Calculated properties

| crystal | symmetry | theory | remark | formation energy referenced to the Cmcm phases of BrCl and BrI [meV/atom] |
|---|---|---|---|---|
| Br4I3Cl | Imm2 | PBEsol+D3(BJ) | doubtful: it includes the strain energy of another functional's geometry | -6.399 |